Q: What does r²SCAN on r²SCAN+rVV10 geometries give for a free-standing (001) film of 6 cation layers cut from monoclinic (P21/c) Hf0.5Zr0.5O2 (Hf and Zr in alternate planes, 2×1 cell, bare, doped with 1 Ti for Hf per 53 Å² cell, dopants in the outermost cation layer at the face with the lower vacuum level before doping) (remark: the same calculation in r2SCAN+rVV10 missed its lab check; includes a lasting rearrangement of the host)?
A: The segregation energy, E(Ti at this site) − E(Ti at film center) is -0.803 eV per Ti.